Computed values

According to DFT-r2SCAN, CoPt₄Ni₃Si₄ (#6) has an E_form of -0.56 eV per atom.
According to DFT-r2SCAN, digallium tritelluride (#109) has an E_form of -0.39 eV per atom. As measured, Ga2Te3 (α, F-43m) has a formation enthalpy of -239 kJ/mol.
At the vdW-DF-cx level, CaSn₂O₅ (#15) (remark: doubtful: it includes the strain energy of another functional's geometry) shows an E_form of -2.12 eV per atom.
According to DFT-HSE06, ZrTaAu₈ (#65) has an E_form of -0.13 eV per atom.
At the DFT-HSE06 level, RbLiSiF₆ (#149) shows an E_form of -3.28 eV per atom.
According to DFT-PBEsol, Ru₂Co₅Ni₃ (#156) has an E_form of 0.10 eV per atom.
According to DFT (LDA), FeRhAu (P4/nmm) (remark: doubtful: it includes the strain energy of another functional's geometry) has an E_form of 0.10 eV per atom.
According to MACE-MPA-0 (machine-learned potential), V₅RhCd₂ (#115) has an E_form of 0.19 eV per atom.
At the DFT (LDA) level, C₁₀H₈N₂O₂ (#14) (remark: doubtful: it includes the strain energy of another functional's geometry) shows an E_form of -0.25 eV per atom.
At the MACE-MPA-0 (machine-learned potential) level, V₂NbGe₂ (#127) shows an E_form of -0.31 eV per atom.
According to DFT (LDA), HfPdMn (#107) (remark: doubtful: it includes the strain energy of another functional's geometry) has an E_form of -0.19 eV per atom.
According to MS1, ThSnTe₃ (#11) has an E_form of -0.82 eV per atom.